DFT results

Within ωB97M-V/C-PCM//B3LYP-D4 with no outer waters, the one-electron reduction of [WO2F(OH)(H2O)2] to [WOF(OH)2(H2O)2] in water with uptake of one H⁺ (remark: the same calculation in ωB97M-V/SMD missed its lab check) is found to have a standard reduction potential E° versus the standard hydrogen electrode of -0.47 V.